DFT-r2SCAN predicts that Co5Pt6Ni (space group Immm) has a density of states within about 0.4 eV of the Fermi energy of 0.828 states/eV per atom, a spin polarization P close to the Fermi level of -61.44 % and a maximum site-projected spin moment of 2.131 μ_B.